| Crystal | Space group | Theory | Result |
|---|---|---|---|
| Mg6AgSn | P-6m2, hexagonal | r²SCAN | electrons per atom (filled shells, Ag 4d) 9.9; band centre from the Fermi level (filled shells, Ag 4d) -5.20 eV; electrons per atom (filled shells, Sn 5s) 1.8; band centre from the Fermi level (filled shells, Sn 5s) -7.69 eV; electrons per atom (filled shells, Sn 5p) 4.2; band centre from the Fermi level (filled shells, Sn 5p) -3.14 eV |
| MgTa2Ir3Sb3 | Cc, monoclinic | r²SCAN | electrons per atom (filled shells, Ta 5d) 3.9; band centre from the valence band top (filled shells, Ta 5d) -2.68 eV; electrons per atom (filled shells, Ir 5d) 8.2; band centre from the valence band top (filled shells, Ir 5d) -3.24 eV; electrons per atom (filled shells, Sb 5s) 1.6; band centre from the valence band top (filled shells, Sb 5s) -10.28 eV |
| MgRh4Ir | C2/m, monoclinic | r²SCAN | electrons per atom (filled shells, Rh 4d) 8.3; band centre from the Fermi level (filled shells, Rh 4d) -2.79 eV; electrons per atom (filled shells, Ir 5d) 7.8; band centre from the Fermi level (filled shells, Ir 5d) -3.53 eV |
| C30H25BBr3N6Tl | R3, rhombohedral | r2SCAN+rVV10 | electrons per atom (filled shells, Br 4p) 5.0; band centre from the valence band top (filled shells, Br 4p) -2.70 eV |
| WNiIr | Imm2 | r²SCAN | electrons per atom (filled shells, W 5d) 4.9; band centre from the Fermi level (filled shells, W 5d) -3.33 eV; electrons per atom (filled shells, Ni 3d) 8.8; band centre from the Fermi level (filled shells, Ni 3d) -1.90 eV; electrons per atom (filled shells, Ir 5d) 7.9; band centre from the Fermi level (filled shells, Ir 5d) -3.65 eV |
| TaNb14Ru | P4/mmm, tetragonal | r²SCAN | electrons per atom (filled shells, Ta 5d) 3.9; band centre from the Fermi level (filled shells, Ta 5d) -1.69 eV; electrons per atom (filled shells, Nb 4d) 4.2; band centre from the Fermi level (filled shells, Nb 4d) -1.72 eV; electrons per atom (filled shells, Ru 4d) 7.2; band centre from the Fermi level (filled shells, Ru 4d) -2.59 eV |
| AmZrO3 | Pnma, orthorhombic | r²SCAN | electrons per atom (filled shells, Am 6d) 1.0; band centre from the valence band top (filled shells, Am 6d) -5.81 eV; electrons per atom (filled shells, Am 5f) 6.8; band centre from the valence band top (filled shells, Am 5f) -0.23 eV; electrons per atom (filled shells, Zr 4d) 1.8; band centre from the valence band top (filled shells, Zr 4d) -6.34 eV |
| NiGaIO6 | P-31c, trigonal | r²SCAN | electrons per atom (filled shells, Ni 3d) 8.2; band centre from the valence band top (filled shells, Ni 3d) -1.43 eV; electrons per atom (filled shells, Ga 4s) 0.5; band centre from the valence band top (filled shells, Ga 4s) -6.61 eV; electrons per atom (filled shells, Ga 4p) 0.7; band centre from the valence band top (filled shells, Ga 4p) -4.67 eV |
| neodymium hydroxide | P63/m, hexagonal | r²SCAN | electrons per atom (filled shells, Nd 5d) 1.2; band centre from the valence band top (filled shells, Nd 5d) -2.69 eV; electrons per atom (filled shells, O 2p) 4.9; band centre from the valence band top (filled shells, O 2p) -2.36 eV; electrons per atom (filled shells, H 1s) 0.3; band centre from the valence band top (filled shells, H 1s) -5.18 eV |
| RbCoBr2F | P21/m, monoclinic | r2SCAN+U+rVV10 | electrons per atom (filled shells, F 2p) 5.8; band centre from the valence band top (filled shells, F 2p) -2.78 eV |
| Pd8CuGe2 | Immm | r²SCAN | electrons per atom (filled shells, Ge 4p) 2.6; band centre from the Fermi level (filled shells, Ge 4p) -4.34 eV |
| Cs4Tl3AgBr8 | R-3m | r2SCAN+rVV10 | electrons per atom (filled shells, Cs 5p) 6.0; band centre from the valence band top (filled shells, Cs 5p) -7.30 eV; electrons per atom (filled shells, Tl 6s) 2.0; band centre from the valence band top (filled shells, Tl 6s) -3.37 eV; electrons per atom (filled shells, Tl 6p) 0.8; electrons per atom (filled shells, Ag 4d) 10 |
| Zr6PtSn2 | P-62m, hexagonal | r²SCAN | electrons per atom (filled shells, Zr 4d) 3.1; band centre from the Fermi level (filled shells, Zr 4d) -1.54 eV; electrons per atom (filled shells, Pt 5d) 8.7; band centre from the Fermi level (filled shells, Pt 5d) -4.36 eV; electrons per atom (filled shells, Sn 5s) 1.3; band centre from the Fermi level (filled shells, Sn 5s) -7.80 eV |
| Zr2Rh4Ir2B | I4/mmm, tetragonal | r²SCAN | electrons per atom (filled shells, Zr 4d) 2.8; band centre from the Fermi level (filled shells, Zr 4d) -3.16 eV; electrons per atom (filled shells, Rh 4d) 8.2; band centre from the Fermi level (filled shells, Rh 4d) -3.05 eV; electrons per atom (filled shells, Ir 5d) 7.9; band centre from the Fermi level (filled shells, Ir 5d) -3.27 eV |
| AgIrS2 | P21/m, monoclinic | r²SCAN | electrons per atom (filled shells, Ag 4d) 9.8; band centre from the valence band top (filled shells, Ag 4d) -3.93 eV; electrons per atom (filled shells, Ir 5d) 7.6; band centre from the valence band top (filled shells, Ir 5d) -2.64 eV; electrons per atom (filled shells, S 3p) 4.5; band centre from the valence band top (filled shells, S 3p) -4.19 eV |
| Y5Si4 | P21/c, monoclinic | r²SCAN | electrons per atom (filled shells, Y 4d) 2.1; band centre from the Fermi level (filled shells, Y 4d) -2.16 eV; electrons per atom (filled shells, Si 3p) 3.1; band centre from the Fermi level (filled shells, Si 3p) -2.30 eV |